Calculated properties

Compound & Case & Method & Remark & Quadrupole coupling eQVzz/h of ⁶⁹Ga [MHz] & Net spin on the atom (in its Voronoi cell) [electrons] \\
\hline
gallium nitride GaN & (Al$_{\mathrm{Ga}}$–Mg$_{\mathrm{Ga}}$) defect complex, charge 0, spin 1/2, about C1 symmetry, nucleus: Ga with 4 N at 1.91 to 1.96 Å, 1.91 Å from the atom with the most spin, the lower in isotropic coupling's size of 2 such & DD-PBE0 on HSE06 geometries & may not be the lowest state of this charge; not fully relaxed; the cell is far too small for this state & -12.2 & -0.001 \\